First-principles data

Ru5Au (P4/mmm) by MS0 -> calculated Eg 0.00 eV